{"formula": "ordered InP0.5Sb0.5", "sg": "P-3m1", "case": "(10-10) slab, 6.9-Å-thick slab", "xc": "PBEsol", "workfunction [eV]": 4.1}
{"formula": "Ag5Se", "sg": "P-62m", "case": "(10-10) surface, 8.7 Å film", "xc": "LDA", "remark": "doubtful", "workfunction [eV]": 4.7}
{"formula": "Ag1 Mg1 Zr1", "sg": "P4/nmm", "case": "(110) slab, 11.6-Å-thick slab", "xc": "rMS-RPBEl", "workfunction [eV]": 3.8}
{"formula": "dinickel silicide", "sg": "Pmmn", "case": "(010) slab, 3.8-Å-thick slab", "xc": "PBEsol", "workfunction [eV]": 5.0, "expt.": "Ni2Si (Pnma): work function 4.94 eV"}
{"formula": "Al1 F6 In2", "sg": "C2/m", "case": "(010) slab, 7.2-Å-thick slab", "xc": "r2SCAN", "remark": "doubtful", "workfunction [eV]": 5.6}
{"formula": "Ba1 Ca3 Sr2", "sg": "P4/mmm", "case": "(110) slab, 6.5-Å-thick slab", "xc": "HSE06", "remark": "doubtful: the cells may differ in a second way, such as a distortion that only some of them made, so their differences needn't come from the stated change", "workfunction [eV]": 2.5}
{"formula": "InSn", "sg": "P-6m2", "case": "(11-20) surface, 9.7 Å film", "xc": "HSE12", "workfunction [eV]": 4.0}
{"formula": "As1 C2 Hf4 Te1", "sg": "P-6m2", "case": "(11-20) slab, 5.1-Å-thick slab", "xc": "PBEsol", "workfunction [eV]": 4.0}
{"formula": "Ir1 Te6 V2", "sg": "C2/m", "case": "(010) slab, 5.9-Å-thick slab", "xc": "r2SCAN", "workfunction [eV]": 5.0}
{"formula": "Ag1 Au1 Zr2", "sg": "P4mm", "case": "(110) slab, 9.8-Å-thick slab", "xc": "r2SCAN", "workfunction [eV]": 4.2}
{"formula": "As2 Sc3", "sg": "Pnma", "case": "(010) slab, 7.7-Å-thick slab", "xc": "PBEsol", "workfunction [eV]": 3.5}
{"formula": "Ni3 Pt2", "sg": "I4/mmm", "case": "(110) slab, 3.8-Å-thick slab", "xc": "PBEsol", "workfunction [eV]": 5.5}
{"formula": "Bi1 Nb1 Zr2", "sg": "P4/mmm", "case": "(110) slab, 15.5-Å-thick slab", "xc": "HSE06", "workfunction [eV]": 4.1}
{"formula": "Ge1 La1 Pt2", "sg": "Pnma", "case": "(100) slab, 7.6-Å-thick slab", "xc": "r2SCAN", "workfunction [eV]": 4.6}
{"formula": "Mg3 Sc3 Y1", "case": "(0001)-oriented film, approximately 13 Å thick, indexed in the ordered unit cell, with Zn on the outermost Mg sites", "xc": "r2SCAN", "workfunction [eV]": 3.4}
{"formula": "Cs2TcF6", "sg": "P-3m1", "case": "(11-20) surface, 6.2 Å film", "xc": "r2SCAN", "workfunction [eV]": 3.8}
{"formula": "Co3Pd", "sg": "I4/mmm", "case": "(100) surface, 7.2 Å film", "xc": "LDA", "workfunction [eV]": 5.1}
{"formula": "N2 Nb1 Y1", "sg": "Pnma", "case": "(100) slab, 8.4-Å-thick slab", "xc": "PBEsol", "remark": "doubtful: this method may have relaxed the cell to another structure than the given one", "workfunction [eV]": 3.9}
{"formula": "Al3 Mn1 Sc3 Si2", "sg": "P-62m", "case": "(10-10) slab, 11.4-Å-thick slab", "xc": "HSE06", "remark": "not the ground state", "workfunction [eV]": 3.3}
{"formula": "YCuSi", "sg": "P-6m2", "case": "(11-20) surface, 16.3 Å film", "xc": "r2SCAN+SOC", "workfunction [eV]": 4.0}
{"formula": "C4 V3 Zr1", "sg": "R-3m", "case": "(11-20) slab, 7.5-Å-thick slab", "xc": "r2SCAN", "workfunction [eV]": 3.7}
{"formula": "indium bismuthide", "sg": "P-6m2", "case": "(11-20) slab, 8.6-Å-thick slab", "xc": "r2SCAN+SOC", "workfunction [eV]": 4.1}
{"formula": "Ag3 In1 Zn3", "sg": "P63/m", "case": "(0001) slab, 11.6-Å-thick slab", "xc": "HSE12s", "workfunction [eV]": 4.5}
{"formula": "Bi1 In1 O2", "case": "(10-10)-oriented film, approximately 9 Å thick, indexed in the ordered unit cell, with As on the outermost Bi sites", "xc": "HSE06", "workfunction [eV]": 4.5}
{"formula": "Mo4 V1 W8", "sg": "R-3m", "case": "(10-11) slab, 7.6-Å-thick slab", "xc": "PBEsol", "workfunction [eV]": 4.3}
{"formula": "Fe2 Y5", "sg": "C2/c", "case": "(100) slab, 7.7-Å-thick slab", "xc": "PBEsol", "workfunction [eV]": 2.7}
{"formula": "Pt1 Ti1", "sg": "Pnma", "case": "(001) slab, 10.9-Å-thick slab", "xc": "rMS-RPBEl", "workfunction [eV]": 3.8}
{"formula": "ordered InP0.4Sb0.6", "case": "(010)-oriented film, approximately 9 Å thick, indexed in the ordered unit cell, with Al on the outermost In sites", "xc": "BEEF-vdW", "workfunction [eV]": 4.7}
{"formula": "scandium monotelluride", "sg": "P63/mmc", "case": "(11-20) slab, 4.1-Å-thick slab", "xc": "PBEsol", "workfunction [eV]": 3.9}
{"formula": "TaW5", "sg": "C2/m", "case": "(100) surface, 19.0 Å film", "xc": "BEEF-vdW", "workfunction [eV]": 4.4}
{"formula": "In2 La3", "sg": "Immm", "case": "(010) slab, 11.1-Å-thick slab", "xc": "mBEEF", "workfunction [eV]": 4.0}
{"formula": "ScZr2Zn6", "case": "(10-10) film, about 13 Å thick ({11-20} on the underlying hexagonal axes), with Mg for the outermost Zn", "xc": "BEEF-vdW", "workfunction [eV]": 4.1}